Simulation summary

compound & symmetry & system & theory & Bader charge of the P atom in charge state +3 [e] & Bader charge of the P atom in charge state +2 [e] & Bader charge of the P atom in charge state 0 [e] & Bader charge of the P atom in charge state -1 [e] \\
\hline
Zn4SeS3 & P-43m & interstitial P, an ordered alloy & r²SCAN & 0.69 & 0.40 & 0.10 & -0.34 \\